{"formula": "Cs2AgU3Se8", "sg": "Cm", "xc": "r2SCAN+rVV10", "transport spin polarisation [%]": 100}
{"formula": "Cu3WO6", "sg": "Pa-3", "xc": "DFT (r2SCAN)", "Pugh ratio (K/G)": 2.27, "longitudinal wave velocity [km/s]": 5.57, "transverse elastic wave velocity vt [km/s]": 2.94, "Debye velocity [km/s]": 3.28, "Debye temperature (ΘD) [K]": 431, "minimum lattice thermal conductivity κ_min [W m⁻¹ K⁻¹]": 1.2}
{"formula": "AgZn4Ga4", "sg": "I4/mmm", "xc": "DFT (r2SCAN)", "imaginary part of the dielectric constant due to interband transitions at 0.5 eV": 142, "imaginary part of the dielectric constant due to interband transitions at 0.75 eV": 84, "imaginary part of the dielectric constant due to interband transitions at 1 eV": 49, "imaginary part of the dielectric constant due to interband transitions at 1.25 eV": 43, "imaginary part of the dielectric constant due to interband transitions at 1.5 eV": 31, "imaginary part of the dielectric constant due to interband transitions at 2 eV": 22}
{"formula": "RbIn2NpCl6", "sg": "R3", "xc": "r2SCAN+rVV10", "atomic volume [Å^3/atom]": 32.4}